Simulation summary

| Formula | Symmetry | Method | Result |
|---|---|---|---|
| PdPtNi4B2 | Amm2 | r²SCAN | unit-cell edge length a 6.779 Å; b-axis length 2.946 Å; lattice parameter c 8.281 Å; mass density 11.20 g cm⁻³; average distance from each atom to its closest neighbor 2.087 Å; shortest Ni–X distance (X in the first shell) 2.029 Å |
| Sn4SO7 | R3 | r²SCAN | volume 12.1 Å³ per atom |